{"compound": "ThCr2Si2-type SmCo2P2", "method": "r2SCAN", "V/N [Å3/atom]": 14.3}
{"compound": "TaWMoAl", "space_group": "#47", "system": "(012) surface plane", "method": "r2SCAN", "E_surf [J/m²]": 3.00}
{"compound": "CsScTeSe", "space_group": "#164", "method": "r²SCANh", "net magnetic moment μ [Bohr magnetons per atom]": 0.00}
{"compound": "TaVN", "space_group": "#129", "method": "r2SCAN", "E_f [eV atom⁻¹]": -1.00}